{"formula": "Y2Cu2P3 (yttrium copper phosphide)", "sg": "P-1", "case": "neutral phosphorus-on-copper antisite defect (site 2 of 2), 28-atom cell", "xc": "DFT-r2SCAN", "remark": "doubtful: the average over energy may be far from the value at the Fermi level itself, and can even change the other way", "average DOS within approximately ±0.4 eV of the Fermi level [states/eV per atom]": 0.197}
{"formula": "Ga2GeS (110) surface", "sg": "I-42d", "case": "7.9 Å film", "xc": "DFT-r2SCAN", "surface energy [J m⁻²]": 0.66}